DFT results

compound & case & functional & remark & ⁷¹Ga quadrupole coupling constant (C_Q) [MHz] & EFG asymmetry parameter η \\
\hline
InGaZnO4 quenched into the amorphous state at 3 K ps⁻¹ & Ga atom (bonded to 4 O; 3.08 Å from the defect) at interstitial H (charge -1; as H on metal; nearest metals Zn at 1.8 Å, In at 2.0 Å, Zn at 2.1 Å, Ga at 3.1 Å and Ga at 3.4 Å) & DFT (r2SCAN) & such values missed their lab check; a learned potential made the glass; usually not the lowest form at this charge; includes a lasting rearrangement of the glass & -17.5 & 0.77 \\